Computed values

| Crystal | Functional | Remark | Calculated E_g excluding tail states [eV] |
|---|---|---|---|
| Ge31As9Se60 glass (at.%) | HSE06 hybrid DFT | a learned potential made the glass | 2.139 |
| amorphous Ge30Si15Se49.5S5.5 | HSE06 hybrid DFT | a learned potential made the glass | 2.269 |
| Ge25Si13As16Se46 glass (at.%) | HSE06 hybrid DFT | a learned potential made the glass | 1.966 |
| As21S79 glass (at.%) | HSE06 hybrid DFT | a learned potential made the glass | 2.838 |
| Ga5As50Se23.4S21.6 glass (at.%) | HSE06 hybrid DFT | a learned potential made the glass | 2.072 |
| Ge21Se60S19 glass (at.%) | HSE06 hybrid DFT | a learned potential made the glass | 2.575 |
| Si14As39Se18.3S28.7 glass (at.%) | HSE06 hybrid DFT | a learned potential made the glass | 2.395 |
| amorphous As29Ge12S38.9Se20.1 | HSE06 hybrid DFT | a learned potential made the glass | 2.518 |
| As21Se79 glass (at.%) | HSE06 hybrid DFT | a learned potential made the glass | 2.230 |
| Ge27Si8Te17.6Se47.5 glass (at.%) | HSE06 hybrid DFT | a learned potential made the glass | 1.824 |
| Ga10Ge16Te74 glass (at.%) | HSE06 hybrid DFT | a learned potential made the glass | 1.199 |
| Si9As35Te43.7S12.3 glass (at.%) | r2SCAN+D3 | a learned potential made the glass | 1.190 |
| Si17Sb14Te69 glass (at.%) | r2SCAN+D3 | a learned potential made the glass | 1.177 |
| Ge14As23Te51Se12 glass (at.%) | r2SCAN+D3 | a learned potential made the glass | 1.057 |
| Si7As22Te71 glass (at.%) | r2SCAN+D3 | a learned potential made the glass | 0.978 |
| amorphous Sb16Si8Te54.7S21.3 | HSE06 hybrid DFT | a learned potential made the glass | 1.415 |
| Ge36Sb18Te20.7Se25.3 glass (at.%) | HSE06 hybrid DFT | a learned potential made the glass | 1.421 |
| Ga9Ge18Si13Se60 glass (at.%) | HSE06 hybrid DFT | a learned potential made the glass | 2.470 |
| Ge10Si18Sb17Se39S15.9 glass (at.%) | r2SCAN+D3 | a learned potential made the glass | 1.770 |
| Ge24Te14.4S61.6 glass (at.%) | HSE06 hybrid DFT | a learned potential made the glass | 2.501 |
| Sb15Te85 glass (at.%) | HSE06 hybrid DFT | a learned potential made the glass | 1.003 |
| amorphous Ge36Si7Sb5Se43.2Te8.8 | HSE06 hybrid DFT | a learned potential made the glass | 1.848 |
| Ge18Se65.6S16.4 glass (at.%) | r2SCAN+D3 | a learned potential made the glass | 1.907 |
| Ge36Sb6Te58 glass (at.%) | HSE06 hybrid DFT | a learned potential made the glass | 1.212 |